rhombohedral As₂Te₃, P_As defect, 1 in every 14 substituted by rVV10 → substitution energy 0.4 eV
In₂Ag₉Sr₃ (C2/m), Al_In defect, 1 in every 4 substituted by PET-OMat-S (machine-learned potential) → substitution energy 0.3 eV
In5PAs3Sb (C2), Si substituting for As (site 2 of 3), 1 in 9 by PET-OMat-S+D3(BJ) (machine-learned potential) → substitution energy 1.3 eV
Al₆Cu₂Ni₃Co (Amm2), Pb_Al defect (next to 6 Al, 2 Cu and 6 Ni), 1 in every 12 substituted by r2SCAN+rVV10+SOC (remark: doubtful: it includes the strain energy of another functional's geometry) → substitution energy 2.9 eV
PdSrSb (I4₁md), La_Sr defect, 1 in every 10 substituted by vdW-DF3-opt1 (remark: doubtful: it includes the strain energy of another functional's geometry) → substitution energy -0.5 eV
lithium niobite (NbLiO₂), Se_O defect, 1 in every 16 substituted by SevenNet-l3i5 (machine-learned potential) → substitution energy 4.8 eV
BiTaO4 (Pnc2), Sn substituting for Bi, 1 in 4 by r2SCAN+D3(BJ)-ATM → substitution energy 0.4 eV
gamma-InSe (R3m), Re_In defect (site 2 of 2), 1 in every 14 substituted by PET-OMat-S (machine-learned potential) (remark: doubtful: it includes the strain energy of another functional's geometry) → substitution energy 3.8 eV